compound  space group  theory  theoretical smallest direct gap [eV]
BeHgLi2F6  C2  HSE06  5.76